Q: What does RPBE at r²SCAN's lattice give for an O vacancy complexed with N substituting for O in rutile GeO2 (P42/mnm) (charge +1, nearly C2v symmetry)?
A: The average distance between the defect N atom and 2 neighboring Ge atoms is 1.789 Å.